First-principles data

| Crystal | Space group | Case | Functional | Bulk modulus [GPa] |
|---|---|---|---|---|
| lead tin oxide (PbSnO₃) | R3̄, #148 | in the unit cell of CaSnO₃ | AM05 | 66 |
| tantalum copper telluride (TaCuTe₅) | Cmcm, #63 | - | r2SCAN+rVV10 | 30 |